{"formula": "V₁₀PtRh", "sg": "Pmmm, no. 47", "case": "1 + 1 superlattice", "xc": "DFT-HSE06", "formation energy per atom [eV per atom]": -0.3}